Computed values

Crystal; Symmetry; System; Theory; Remark; Core-level Al 2p binding-energy shift (relative to the perfect crystal) [eV]; Initial-state part of the Al 2p shift (relative to the perfect crystal) [eV]; Final-state (screening) part of the Al 2p shift (relative to the perfect crystal) [eV]
alpha-Al2O3; R-3c; N on O's site next to N on O's site, charge 0, atom: Al with 4 O at 1.80 to 2.19 Å and 2 N at 1.82 to 1.95 Å, 1.8 Å from the defect; r²SCAN ΔSCF; such values missed their lab check, which had only other elements; -0.86; -0.75; -0.11